r²SCAN+DMFT at 600 K with a fixed double counting, paramagnetic predicts that LaMn2B6 (#71) (double counting: fixed, bands: r2scan, kelvin: 600) has a DMFT gap in the paramagnetic phase of 0.0 eV.